formula & case & functional & remark & segregation energy at the most stable site, relative to the most stable site in bulk Mo (negative = bound) [eV] \\
\hline
Sc-doped Σ5 (210)[001] symmetric tilt grain boundary in bcc Mo & solute coverage of 1.13 nm⁻² & r²SCAN & this method missed its lab check & -0.61 \\